Calculated properties

With HSE, we obtain for a pair made of Ga substituting for Sn and Ga substituting for Sn in cassiterite (SnO₂) (charge -1, spin 1/2, about Cs symmetry, nucleus: Sn with 6 O at 2.06 to 2.09 Å, 4.76 Å from the atom with the most spin, mean of 2 alike) (remark: the isotropic part lacks core polarization) an A(¹¹⁹Sn) principal value (smallest in magnitude) of 9.32 MHz, an A(¹¹⁹Sn) principal value (middle in magnitude) of 12.1 MHz and an A(¹¹⁹Sn) principal value (largest in magnitude) of 12.2 MHz.